Computed values

With r2SCAN+rVV10, we obtain for the etch step (*Si)2(*SiH)SnH + H2O2(g) → (*Si)(*SiH)SnH(OH) + *Si(OH) (H2O2 breaking the Sn-Si back bond; Sn in place of the reacting Si atom) on Si(100)-(2×1), with one H on each dimer atom (1.18 nm² cell) a d(Sn–O) of the new bond in the product of 2.31 Å and a d(Si–O) of the new bond in the product of 1.71 Å.